First-principles data

Crystal; Case; Method; Remark; out-of-plane electrostatic potential difference Δφ, vacuum above minus below [V]
single-layer PtSe2 stacked on polar single-layer Ga2S3 with the α-In2Se3 structure; 1×1 on 1×1 cells, the polar layer strained to fit, the polar layer's dipole away from PtSe2, which lies on its sixfold side; HSE06-D3(BJ) on r²SCAN+rVV10 geometries; not checked against measurements; -1.633
monolayer MoS2 supported by a polar CuInP2Se6 monolayer; 2×2 on 1×1 cells, the polar layer strained to fit, the polar layer's dipole towards MoS2, which lies on its side with the Cu; HSE06-D3(BJ) on r²SCAN+rVV10 geometries; not checked against measurements; 0.333